{"formula": "C18H8Se4", "sg": "P2_1/c", "case": "with the lattice vectors of C18H8S4", "xc": "DFT-LDA", "effective mass of electrons [m_e]": 2.80}
{"formula": "Sr2GeO2S2", "sg": "C2/m", "xc": "DFT-LDA", "remark": "doubtful", "effective mass of electrons [m_e]": 0.31}
{"formula": "ordered Mg0.25Cd0.5Zn0.25Se", "sg": "P1", "xc": "TM", "effective mass of electrons [m_e]": 0.12}
{"formula": "Ti3Pt2NiSi3", "sg": "Cm", "xc": "GGA-PBEsol", "remark": "doubtful", "effective mass of electrons [m_e]": 0.53}